Calculated properties

When a B-on-Si substitution in Hg2SiTe4 (I-4, #82) (on 1 of 5 sublattice sites) is calculated with r²SCAN, the substitution energy E_sub is 1.58 eV.

We ran DD-RSH-CAM on a neutral Bi-on-Li antisite defect (site 1 of 2) in BiBr6Li2Na (R3, #146) (supercell size: 40 atoms) and found that its calculated width of the largest electronic gap close to EF is 3.703 eV and its calculated energy gap between occupied and unoccupied states is 3.703 eV.

We ran r²SCAN on C14 CeOs2 (P63/mmc) and found that its atomic volume is 18.2 Å³/atom.

We ran N12 on a Fe5Si(010) slab (Cmmm, #65) (t_film = 17.7 Å) and found that its magnetic moment per atom is 1.47 μB per atom.

When Co4P4SeTe3 (Pc, #7) is calculated with PBEsol, the ΔHf is -0.44 eV per atom.

When a Rh-on-Pt substitution (site 1 of 2) in Pt3Te8Ti (P-3m1, #164) (on 1 of 12 sublattice sites) is calculated with rVV10, the density of states N(E) averaged over approximately EF ± 0.4 eV is 0.563 states/eV per atom.

When a Ni2PdTi2(100) slab (P4/mbm, #127) (t_film = 13.5 Å) is calculated with r²SCAN, the work function φ is 3.99 eV.

We ran HSE06 on a neutral Pt-site vacancy (next to 12 Pt) in MoPt7 (I4/mmm, #139) (supercell size: 40 atoms) and found that its density of states N(E) averaged over approximately EF ± 0.4 eV is 0.862 states/eV per atom.

We ran r²SCAN on AlAuZr (F-43m, #216) and found that its K0 is 127 GPa.

When a rhombohedral CoLa2MnO6(11-20) slab (t_film = 8.2 Å) is calculated with r²SCAN, the magnetic moment per atom is 0.60 μB per atom.

When CoFe5Ni5Pt (Cm, #8) is calculated with BEEF-vdW (remark: doubtful: it includes the strain energy of another functional's geometry), the excess enthalpy over a mechanical mixture of C2/m Fe5Pt2Ni5 and C2/m Fe5Co2Ni5 is -0.755 meV atom⁻¹.

We ran LDA on a Si-on-Al substitution in AlTi7 (Fm-3m, #225) (on 1 of 4 sublattice sites) and found that its density of states N(E) averaged over approximately EF ± 0.4 eV is 1.484 states/eV per atom.

We ran PBEsol on NiPtSi4 (P4/mmm, #123) and found that its density of states N(E) averaged over approximately EF ± 0.4 eV is 0.297 states/eV per atom and its excess enthalpy over a mechanical mixture of Fm-3m NiSi2 and Fm-3m PtSi2 is 27.57 meV atom⁻¹.

When a CuPt4Sn(010) slab (C2/m, #12) (t_film = 9.4 Å) is calculated with HSE12s, the density of states N(E) averaged over approximately EF ± 0.2 eV is 0.407 states/eV per atom.

We ran HSEsol on Sn2V (I4/mcm, #140) and found that its density of states N(E) averaged over approximately EF ± 0.2 eV is 0.508 states/eV per atom.

We ran AM05 on a neutral Si-site vacancy (next to 1 Ge and 3 Sn) in GeSi3Sn (C2/m, #12) (vs. pure elements, 30 atoms/cell) (remark: doubtful: it includes the strain energy of another functional's geometry) and found that its formation enthalpy is 0.91 eV.